According to r2SCAN+rVV10, the reaction WF6 → WF5* + F* (opening one of the surface's Si-O bonds) on SiOCH, modeled as methylated amorphous SiO2 with 2.8 Si-CH3 and 1.4 OH per nm² (cell footprint 1.45 nm²) (remark: one patch of a glass that a learned potential made; the slab may have a lower form) has a newly formed W-O bond length in the product of 1.84 angstrom and a newly formed F-Si bond length in the product of 1.58 angstrom.